{"formula": "KLi5Nb6O12", "sg": "P-3m1", "xc": "DFT (r2SCAN)", "calculated energy gap [eV]": 1.82}
{"formula": "HfSeS(001) surface", "sg": "P2/m", "xc": "r2SCAN+rVV10", "γ_surf [J m-2]": 0.36}
{"formula": "TlAsSe2", "sg": "P1", "case": "H_{i}", "xc": "r2SCAN, against HSE06's band edges", "donor level below the CBM [eV]": 1.06, "acceptor level of interstitial hydrogen above the valence-band maximum [eV]": 0.80, "ionisation energy of the defect's deepest level with respect to the closer band edge [eV]": 0.80}
{"formula": "4-fold vacancy in HfO2 (Δμ(O) = −1 eV)", "xc": "VASP (PBEsol, Makov-Payne)", "thermal depth of the first trapped electron [eV]": 1.83, "effective U [eV]": 0.350, "E_B [eV]": 0.000}
{"formula": "In2Te5(I)", "sg": "Cc", "xc": "r2SCAN+rVV10", "mass density [g/cm3]": 5.86, "decomposition energy ΔE_d (compound minus competing phases) [meV per atom]": -12, "cohesive energy per atom [eV atom⁻¹]": 2.83}
{"formula": "Sr4SbCl5", "sg": "Immm", "xc": "r2SCAN+rVV10", "mass density [g/cm3]": 3.37, "decomposition energy ΔE_d (compound minus competing phases) [meV per atom]": 76, "cohesive energy per atom [eV atom⁻¹]": 4.17}
{"formula": "MoN2", "sg": "I-42d", "xc": "r2SCAN+rVV10", "E_form [eV atom⁻¹]": -0.07}
{"formula": "tetragonal Rb2TeBr6", "xc": "r2SCAN+rVV10", "V/N [Å^3/atom]": 34.1}
{"formula": "CdPbP14", "sg": "Pnma", "xc": "DFT (r2SCAN)", "mass density [g/cm3]": 3.44, "decomposition energy ΔE_d (compound minus competing phases) [meV per atom]": -29, "cohesive energy per atom [eV atom⁻¹]": 3.30}
{"formula": "KNa2AlV2O8", "sg": "P-3m1", "xc": "DFT (r2SCAN)", "V/N [Å^3/atom]": 12.6}
{"formula": "TlAlO2", "sg": "Pna21", "xc": "DFT (r2SCAN)", "self-trapping energy for holes [eV]": 0.39, "self-trapped hole (STH) level above E_v [eV]": 1.39}
{"formula": "ThTeF2", "sg": "Pmc2_1", "xc": "r2SCAN+D4", "E_form [eV atom⁻¹]": -3.25}